| Formula | Space group | System | Functional | Remark | Result |
|---|---|---|---|---|---|
| In4AlGaF12 | C2/m | - | PET-MAD-S 1.6 (machine-learned potential) | - | polycrystalline shear modulus in the Voigt-Reuss-Hill approximation 25.21 GPa; E_VRH 66.65 GPa; highest Γ-point phonon frequency of the simulation cell 606.4 cm^-1; Poisson's ratio (Voigt–Reuss–Hill average) 0.322; longitudinal sound velocity vl (polycrystalline) 4.323 km s⁻¹; S-wave velocity of the polycrystalline material 2.215 km s⁻¹ |
| orthorhombic bismuth ferrite(001) | - | t_film = 8.1 Å | DFT (PBEsol) | not the ground state | density of states within about 0.2 eV of the Fermi energy 0.394 states/eV per atom; spin polarization around the Fermi energy -81.47 %; largest on-site spin moment 3.452 μ_B |
| SrTl3 | - | thin (111)-oriented layer, roughly 8 Å in thickness, outermost Sr sites occupied by Ba | PBEsol+SOC | doubtful: the k-mesh, or the interpolation on it, may be too coarse | density of states within about 0.2 eV of the Fermi energy 0.693 states/eV per atom |
| Pt3Cu4Pb | P-1 | - | HISS | - | calculated bandgap energy 0.0 eV |
| B2 MnPd | - | Ag_Mn, 6.25% Ag substitution | v2-sregTM | not the ground state | density of states within about 0.4 eV of the Fermi energy 0.488 states/eV per atom; spin polarization around the Fermi energy -41.08 %; M_tot per cell 67.76 μ_B; largest on-site spin moment 4.019 μ_B |
| MnFe5GeGa | Amm2 | - | DFT (r2SCAN) | doubtful: it includes the strain energy of another functional's geometry | ΔEf 0.0 eV/atom |
| Co3Pt | I4/mmm | - | DFT (r2SCAN) | - | magnetic moment per atom 1.5 μB per atom |
| YTi2Co3 | P4/mmm | (110) surface, 6.3 Å film | hybrid DFT (HSE06) | - | calculated bandgap energy 0.0 eV |
| CaCo2BP | I4mm | - | DFT-LDA | doubtful: it includes the strain energy of another functional's geometry | ΔEf -0.7 eV/atom |
| Cs2PdH4(100) | P42/mnm | t_film = 15.3 Å | WC | - | VBM depth below vacuum 4.0 eV |
| Sc2SiS | Cmcm | neutral Sc vacancy (7-fold site), 32-atom cell | DFT (PBEsol) | - | density of states within about 0.4 eV of the Fermi energy 0.472 states/eV per atom |
| TaIrSi | P21/m | Ga_Si (next to 5 Ir and 4 Ta), substituted fraction x = 1/12 | DFT (r2SCAN) | - | cell parameter a 6.396 Å; cell parameter along the b axis 3.800 Å; unit-cell edge length c 10.96 Å; average distance from the dopant site to its 9 nearest neighbors 2.592 Å; per-atom volume change ΔV/V0 0.443 % |
| Ti4Nb3 | P21/m | neutral Nb vacancy (site 1 of 3), 28-atom cell | HSEsol | - | density of states within about 0.4 eV of the Fermi energy 1.012 states/eV per atom |
| TiNiCuAl | F-43m | - | PET-OMat-S (machine-learned potential) | - | lowest optical phonon frequency at Γ (imaginary shown as negative) 128.5 cm^-1 |
| La2NiGa10 | I4/mmm | V_Ga⁰ (site 1 of 4), calculated in a cell of 26 atoms | r2SCAN+SOC | - | density of states within about 0.4 eV of the Fermi energy 0.299 states/eV per atom |
| InSiTe3 | - | Ga_In in a sheet, substituted fraction x = 1/6 | hybrid DFT (HSE06) | - | calculated width of the largest electronic gap close to EF 1.327 eV; calculated gap between the highest occupied and lowest unoccupied levels 1.327 eV |